DFT results

Boltzmann equation in r2SCAN+rVV10, with Cu's mass set to 6.9 run on chalcopyrite CuAlS₂, temperature: 300, mass of: Cu, mass: 6.9 finished: coherence fraction κC/(κP + κC) at room temperature from r2SCAN BTE calculations with one element's mass modified = 0.54 %, four-phonon contribution to the total scattering rate of heat-carrying phonons at room temperature with one element's mass modified (BTE, r2SCAN) = 17.2 %, phonon mean free path at 50% cumulative lattice thermal conductivity at room temperature (BTE, r2SCAN, one element's mass changed) = 398.8 nm, a-axis lattice thermal conductivity κ_lat at room temperature with mass substitution on one element (r2SCAN, phonon BTE) = 45.58 W m-1 K-1, κl,b (300 K, BTE, r2SCAN, mass substitution on one element) = 45.58 W m-1 K-1, lattice thermal conductivity along the c axis at room temperature (BTE, r2SCAN, one element's mass modified) = 50.06 W m-1 K-1
Boltzmann equation in r2SCAN, with Ba's mass set to 40.1 run on BaSb2O6 (P-31m), temperature: 300, mass of: Ba, mass: 40.1 finished: coherence fraction κC/(κP + κC) at room temperature from r2SCAN BTE calculations with one element's mass modified = 2.09 %, four-phonon contribution to the total scattering rate of heat-carrying phonons at room temperature with one element's mass modified (BTE, r2SCAN) = 4.5 %, phonon mean free path at 50% cumulative lattice thermal conductivity at room temperature (BTE, r2SCAN, one element's mass changed) = 35.6 nm, a-axis lattice thermal conductivity κ_lat at room temperature with mass substitution on one element (r2SCAN, phonon BTE) = 12.90 W m-1 K-1, κl,b (300 K, BTE, r2SCAN, mass substitution on one element) = 12.90 W m-1 K-1, lattice thermal conductivity along the c axis at room temperature (BTE, r2SCAN, one element's mass modified) = 4.47 W m-1 K-1